HgInSeI (space group P3m1)
functional: r2SCAN+rVV10
mean atoms-in-molecules (AIM) charge on Hg: 0.08 e
mean atoms-in-molecules (AIM) charge on In: 0.98 e
mean atoms-in-molecules (AIM) charge on Se: -0.76 e
mean atoms-in-molecules (AIM) charge on I: -0.30 e

dittmarite-type NH₄CoPO₄·H₂O
functional: r2SCAN+U+rVV10
mean atoms-in-molecules (AIM) charge on N: -1.22 e
mean atoms-in-molecules (AIM) charge on H: 0.55 e
mean atoms-in-molecules (AIM) charge on Co: 1.46 e
mean atoms-in-molecules (AIM) charge on P: 3.86 e
mean atoms-in-molecules (AIM) charge on O: -1.48 e

Mg₃Pt₂Ga₃ (space group Cmcm)
functional: DFT-r2SCAN
mean atoms-in-molecules (AIM) charge on Mg: 1.59 e
mean atoms-in-molecules (AIM) charge on Pt: -2.07 e
mean atoms-in-molecules (AIM) charge on Ga: -0.21 e

La₃Ga₃Al₂ (space group Cmcm)
functional: DFT-r2SCAN
mean atoms-in-molecules (AIM) charge on La: 1.34 e
mean atoms-in-molecules (AIM) charge on Ga: -1.53 e
mean atoms-in-molecules (AIM) charge on Al: 0.29 e